First-principles data

r²SCAN predicts that an O atom (bonded to 2 In and 1 Zn; 3.04 Å from the defect) at interstitial H (charge -1; as H on metal; nearest metals Zn at 1.7 Å, In at 1.9 Å, Zn at 3.0 Å, Ga at 3.3 Å and Ga at 3.5 Å) in low-density amorphous InGaZnO4 (5.53 g/cm³) (remark: not checked against measurements; a learned potential made the glass; usually not the lowest form at this charge; without the cell's charged background, about 0.2 eV higher per unit of positive charge; with the core hole its sign may differ) has an O 1s XPS binding energy shift (initial-state approximation) referenced to the mean of all O sites in the defect-free film of -0.07 eV and a defect-induced initial-state shift in the O 1s binding energy of the same atom of -0.15 eV.